First-principles data

Formula; System; Functional; Remark; Quadrupole coupling C_Q of ¹⁷O [MHz]
a-InGaZnO4 model prepared by cooling at 270 K/ps; "O atom (bonded to 1 In, 1 Ga and 2 Zn; 3.77 Å from the defect) at an O vacancy holding one H (charge -1; as H on metal; the missing O was bonded to 1 In, 1 Ga and 2 Zn; nearest metals Ga at 1.9 Å, In at 2.2 Å, Zn at 2.2 Å, Zn at 2.7 Å and Zn at 3.6 Å)"; HSE06 on r²SCAN geometries; "such values missed their lab check; a learned potential made the glass; it may ionize in a larger cell; metals trap two of the electrons, and in HSE06 such forms are almost never as stable as charge +1"; -2.63